First-principles data

When the CrAuTe2 (11-20) surface (R-3m, #166) (film thickness 7.9 Å) is calculated with AM05, the magnetic moment per atom is 0.76 μ_B/atom.